Computed values

## Zn2Al7 in P-31m, no. 162
AM05 results
cell volume per atom: 15.8 A^3/atom

## B2NP in P3m1, no. 156
hybrid DFT (HSE06) results
cell volume per atom: 8.7 A^3/atom